First-principles data

1. gas-phase electron–FeCl$_{2}$(CO)$_{3}$ collision process yielding the FeCl(CO)$_{3}$⁺ fragment ion, a neutral Cl atom and 2 free electrons: ωB97M-V//ωB97X-D3(BJ) (remark: not checked against measurements; a ground state's spin is unsure) thermochemical threshold energy at 0 K 10.54 eV
2. gas-phase dissociative electron attachment e⁻ + CuEt → Cu⁻ + C2H5: CCSD(T)//ωB97X-D3(BJ) (remark: not checked against measurements) thermochemical threshold energy at 0 K 1.09 eV
3. the gas-phase dissociative ionization e⁻ + SnMe(CF3) → Sn(CF3) + CH3⁺ + 2 e⁻: CCSD(T)//ωB97X-D3(BJ) (remark: not checked against measurements) thermochemical threshold energy at 0 K 12.23 eV
4. gas-phase dissociative ionization e⁻ + SnMe3I → SnMe3⁺ + I + 2 e⁻: PBE0-D3(BJ)//ωB97X-D3(BJ) (remark: not checked against measurements) thermochemical threshold energy at 0 K 9.37 eV